Crystal, Space group, Case, Method, Remark, Result
amorphous In-Zn oxide (In:Zn = 1:5), -, "O atom (bonded to 4 Zn; 3.11 Å from the defect) at interstitial H (charge -1; as a hydroxyl; nearest metals Zn at 2.5 Å, Zn at 2.5 Å, Zn at 2.6 Å, Zn at 2.7 Å and In at 2.9 Å)", DFT-r2SCAN, "such values missed their lab check; a learned potential made the glass; it may ionize in a larger cell; metals trap two of the electrons, and in HSE06 such forms are almost never as stable as charge +1; includes a lasting rearrangement of the glass", NQCC C_Q for ¹⁷O 2.82 MHz; EFG asymmetry parameter η 0.45
zinc-blende-type AlN alloyed with Y at a cation fraction of 25%, -, "zero pressure, one Al36Y12N48 SQS", DFT-PBEsol, not checked against measurements, total energy relative to the wurtzite structure 20.9 meV per formula unit
Ru2Al3, I4/mmm, "antisite disorder, long-range order parameter 0.00, where 1 is ordered and 0 random, begun with parallel moments", LDA on PBEsol geometries, "the lattice partly rebuilt itself on relaxing; a cell changed shape, which a film might not allow; relaxed without spin", magnetic moment magnitude averaged over atoms 0.00 μ_B; max. abs. site magnetic moment 0.00 μ_B
the reaction CH3CH* + O* → CH2CH* + OH* on Ir(100), -, -, optB88-vdW//rev-vdW-DF2, the same calculation in rev-vdW-DF2 missed its lab check, E_act vs. separately adsorbed reactants 0.89 eV
amorphous HfO2 with 6.7 OH per nm², -, "band of the bend of OH bonded to two Hf (mixed with the antisymmetric Hf-O stretch of OH bonded to two Hf; the 5th highest in wavenumber of 5 such; one mode per cell) at the reacting site before the step O-HfCl3* + H2O → O-HfCl2(OH)* + HCl (earlier: HfCl4 binds at O-H and loses Cl as HCl), 1.2 nm² cell", rev-vdW-DF2, "not checked against measurements; one small patch, and a learned potential made the glass", per-cell infrared absorption intensity for light polarized normal to the surface 0.2 km/mol
aqueous cleavage of the Si-O bond of the silicon oxynitride cluster model Si(NH2)2(OH)-OSiH3 by OH⁻ with N(CH3)4⁺, -, "3 additional explicit water molecules, 1 M preassociated etchant, associative pathway", ωB97M-V/SMD//B3LYP-D4, this method missed its lab check, "G(reactant complex) − G(separated reactants) at 25 °C -2.9 kJ/mol; Gibbs free energy of the first transition state (Si-O bond formation) relative to the separated reactants at 25 °C 44.9 kJ/mol; free energy ΔG of the reaction intermediate referenced to infinitely separated reactants (adduct, 25 °C) 10.7 kJ/mol; G(TS2) − G(separated reactants) for the Si–O bond-breaking step at 25 °C 36.0 kJ/mol; Gibbs free energy of the product complex relative to the separated reactants at 25 °C -5.5 kJ/mol"
(001)Si/HfO2 structure, -, "Si dangling bond (backed by two Si and one O) (charge -1; 0.1 Å into the Si from the interface; nearest its centre are Si at 0.0 Å, O at 1.7 Å and Si at 2.4 Å) in a stack", PBEsol on HSE06 geometries, atoms' shifts narrowly missed their lab check; one small model of the interface, "defect-induced O 1s BE shift in the initial-state approximation (one atom, 3.6 Å from the defect center) -0.15 eV; defect-induced Si 2p BE shift in the initial-state approximation (one atom, 3.7 Å from the defect center) -0.25 eV; defect-induced Si 2p BE shift in the initial-state approximation (one atom, 3.8 Å from the defect center) -0.23 eV; defect-induced O 1s BE shift in the initial-state approximation (one atom, 3.8 Å from the defect center) -0.12 eV; defect-induced O 1s BE shift in the initial-state approximation (one atom, 3.9 Å from the defect center) -0.05 eV; defect-induced Si 2p BE shift in the initial-state approximation (one atom, 3.9 Å from the defect center) -0.29 eV"
wurtzite GaN, -, "Sc–Li complex (Sc_Ga–Li_Ga), total magnetic moment 3 μB for q = +1 and 2 μB for q = 0", DD-r²SCAN, the same atoms are lower as another defect; the spin is unsure; such values missed their lab check, "effective vibrational quantum ħΩ at charge +1 along the generalized coordinate Q between charge states +1 and 0 34 meV; reorganisation energy λ for q = 0, starting at the q = +1 equilibrium geometry 0.71 eV; HR factor, q = 0, starting at the q = +1 geometry 16; effective vibrational quantum ħΩ at charge 0 along the generalized coordinate Q between charge states +1 and 0 40 meV; emission linewidth at 0 K for electron capture by the +1 charge state 0.38 eV"
(001)-stacked superlattice of perovskite-structured BaTiO3 and BaSnO3, -, "3 and 1 cation planes in turn, stress-free, space group Amm2, pseudocubic axes a ≤ b", DFT (LDA), "the same calculation in r2SCAN+rVV10 missed its lab check; the cell is polar, so this may be a frozen ferroelectric's response; its symmetry isn't settled", soft phonon frequency for polarization along a 169 1/cm; soft-mode frequency along the b axis 169 1/cm; frequency of the c-polarised soft phonon 156 1/cm; proportion of the ionic dielectric response along a arising from the soft phonon 0.13; soft-mode dielectric strength normalised to the sum over all polar phonons (E ∥ b) 0.13; Δε_soft/ε_ion along c 0.22
"gallium zinc oxide (amorphous, 1 Ga per 1 Zn)", -, "O atom (bonded to 1 Ga and 2 Zn at 1.80 to 1.94 Å), non-defective cell, melt-quench realization 3", DFT-r2SCAN, such values missed their lab check; a learned potential made the glass, NQCC C_Q for ¹⁷O 5.25 MHz; EFG asymmetry parameter η 0.26
TiN(100) (clean surface), -, "Cl atom (bonded to Mo) of intact adsorbed MoOCl4, adsorption density 0.86 nm⁻²", PBEsol ΔSCF on r²SCAN+rVV10 geometries, "its lab check passed, but had no case like this; partly dissociated, with a bond stretched by over 18%; may be in another magnetic state; a charge-transfer final state, so the main line may lie higher", "binding energy of the Cl 2p3/2 photoemission line (zero at the Fermi level, calibrated using one measured line) 197.37 eV"
HBr/Cu2O(111) (9.7 molecules nm⁻² adsorbed on the clean surface), -, "removal of one surface atom as H2O(g), 1.24 nm² supercell", rev-vdW-DF2//r²SCAN+rVV10, "not checked against measurements; a rebuilt layer, which a real surface needn't reach; an upper bound", "removal energy at the easiest site found, with any ligands taken from the surface 0.74 eV"
bare InP(110) surface with no adsorbates, -, "band of the antisymmetric N-C stretch of CH3 bonded to N (one mode per cell) at the reacting site after the step SiMe3(NMe2) → SiMe3* + NMe2*, 1.5 nm² surface cell", r²SCAN+rVV10, the product may have lower forms, harmonic vibrational wavenumber ν̃ 1190 1/cm; harmonic frequency of the deuterated isotopologue (D replacing H) 1183 1/cm
amorphous Ga-Zn oxide (Ga:Zn = 2:1), -, "O atom (bonded to 2 Ga; to 2 Ga and 1 Zn without the defect; 1.78 Å from the defect) at interstitial H (charge +1; as a hydroxyl; nearest metals Ga at 2.4 Å, Ga at 2.4 Å, Ga at 2.6 Å, Ga at 2.9 Å and Ga at 2.9 Å)", DFT-r2SCAN, such values missed their lab check; a learned potential made the glass; includes a lasting rearrangement of the glass, NQCC C_Q for ¹⁷O 4.69 MHz; EFG asymmetry parameter η 0.72
H-Si(110) surface with each top Si atom singly terminated, -, "etch step (*Si)SiH3 + *Si-H → *Si-*Si + SiH4(g) (SiH4 leaving, with a neighbour's H; once the site has reacted with 2 H2), cell area 1.25 nm²", r²SCAN+rVV10, "its k-points omit Γ, so the gap may be too wide; may include the relief of strain in an etched pit", "E_HOMO of the reacted slab (E_vac = 0, any gas product removed) -5.33 eV; vacuum-referenced energy of the slab's lowest unoccupied state after reaction and desorption of any volatile product -3.47 eV"
"substitutional silicon (Si_Al) near the interface in an amorphous Al2O3-on-InGaZnO4 stack, both layers amorphous", -, at a depth of 0.9 Å in amorphous Al2O3 from interface 1, HISS, one site in one model; shallow levels aren't counted, charge state stable throughout the band gap of amorphous InGaZnO4 1 e
amorphous phase of In-Ga-Zn-O with 3:2:1 cation stoichiometry, -, "In atom (bonded to 5 O; to 4 O without the defect; 3.42 Å from the defect) at an O vacancy (charge +2; the missing O was bonded to 2 In, 1 Ga and 1 Zn; nearest metals Ga at 2.0 Å, In at 2.1 Å, Zn at 2.2 Å, In at 2.2 Å and In at 3.4 Å)", LAK on r²SCAN geometries, "such values missed their lab check, which had only other elements; a learned potential made the glass; the sign means little, as η is near 1", nuclear quadrupole interaction constant C_Q(¹¹⁵In) -294 MHz
wurtzite AlN, P63mc, "Ge on Al's site next to Li on Al's site, charge 0, spin 1/2, about Cs symmetry", DFT-HSE06, -, sum of Al atomic spin populations 0.00 electrons; sum of Ge atomic spin populations 0.00 electrons; sum of Li atomic spin populations 0.02 electrons; sum of N atomic spin populations 0.98 electrons
reaction Ru(dmbd)(CO)3* → Ru(dmbd)(CO)2* + CO* on Al-terminated RuAl(100) precovered with 14.9 Al per nm², -, "1.61 nm² cell, dmbd: 2,3-dimethylbutadiene", harmonic transition-state theory on RPBE//rev-vdW-DF2, "the saddle has no imaginary mode on a rigid slab; the surface itself rearranges; the layer is metastable; the saddle is mainly another motion than the bond's breaking; may be too fast, as any rise to the separated fragments isn't counted", log10 of the reactive sticking probability at 300 °C -19.8
rocksalt-structured GaN with 8.33% of its cation sites taken by Li and 16.7% by Zr, -, "zero pressure, one Ga36Zr8Li4N48 SQS", DFT (LDA), not checked against measurements, a 4.277 Å
Si30C10O55H30 model of organosilicate glass (SiCOH) with a methyl-to-silicon ratio of 1:3, -, "reaction Si-CH3 + H2S → Si-SH + CH4 of one molecule with one Si-CH3 bond, unreacted molecule beside one 1.84 Å bond chosen for a low-energy saddle point, where the attacked Si has 3 O and 1 C neighbours and the leaving C has 3 H and 1 Si, its other bonds lying at 111°, 111° and 111° to this one", r²SCAN+rVV10, the glass is a bond-switching model, atoms-in-molecules (AIM) charge on the Si undergoing attack 3.16 e; partial charge (Bader) on the leaving C -0.75 e; Bader charge q of the S from the incoming molecule 0.05 e; Bader charge of the transferred hydrogen -0.01 e
amorphous TiO2, -, "reaction Ti-O + H2S → Ti-SH + H-O of one molecule with one Ti-O bond, at one 1.94 Å bond picked as typical, with the attacked Ti bonded to 6 O, and the leaving O to 3 Ti at angles of 113° and 134° to the bond, in the product", r²SCAN+rVV10, a learned potential made the glass; other bonds change too; the molecule splits at another bond first, "r(Ti_attacked–O_leaving) 2.88 Å; Ti(attacked)–S(molecule) distance 2.65 Å; S–H distance (S from the molecule, H the transferred atom) 3.65 Å; distance between the leaving-group oxygen and the transferring hydrogen 1.00 Å"
acac dissociation from adsorbed Al(acac)(CH3)2 to Al(CH3)2* + acac* on Ni(111), -, acac: acetylacetonate, RPBE//rev-vdW-DF2, "a pose with a barely broken bond is lower; DFT didn't follow the whole path; the reactant is unbound in this method, so this means little", reaction barrier measured from the adsorbed reactant 0.80 eV
polar o-phase (Pca21) HfO2 (100) film with 6 layers of metal ions and vacuum on both sides, -, "c-polar, 1×2, unterminated surfaces, Si for Hf at 1 per 51 Å² cell, dopants sited in the second cation layer", PBEsol on r²SCAN+rVV10 geometries, the same calculation in r2SCAN+rVV10 missed its lab check; the doped film is only metastable; includes the doped film's leaving its phase with the dopants in the middle, segregation energy E_seg with respect to the middle of the film (negative values favor segregation) 0.199 eV per Si